Calculated properties

MACE-MPA-0 (machine-learned potential) run on Cd2GeO4 in I-42d finished: shear modulus (Hill average) = 13.01 GPa, Young's modulus (Hill average) = 36.94 GPa, elastic constant C11 = 97.19 GPa, elastic constant C12 = 70.91 GPa, elastic constant C13 = 63.11 GPa, elastic constant C33 = 97.76 GPa